First-principles data

Q: What does r2SCAN give for HfTe5 (Cmcm)?
A: The heat of formation is -0.52 eV/atom.

Task: estimate the r2SCAN result for LaMo6Se8 (R-3).
Answer: cell volume per atom 21.3 Å³/atom

Task: estimate the HSEsol result for TlMnIBr2 (Pnma).
Answer: total magnetic moment per atom 0.00 μB/atom

Q: What does r2SCAN+rVV10 give for CdMgGe2As4 (I-4)?
A: The total magnetic moment per atom is 0.00 μB/atom.

Task: estimate the r2SCAN result for TcMoFeBa3O9 (P4mm).
Answer: highest magnetic moment on any atom 3.70 μ_B, saturation magnetisation μ_0M_s 0.03 T, spin polarization ratio at the Fermi energy (absolute value) 86 % and min(E_non-FM) − EFM -234 meV per magnetic atom

Task: estimate the PBEsol result for TiIr2Be (Fm-3m).
Answer: heat of formation -0.80 eV/atom

Task: estimate the r2SCAN result for Ba2Ge (Pnma).
Answer: D_calc 4.92 g/cm3, energy relative to competing phases -66 meV per atom and cohesive energy 3.29 eV/atom

Task: estimate the r2SCAN+U result for the manganese sulfide(10-11) surface (P6_3/mmc).
Answer: surface formation energy 0.71 J/m^2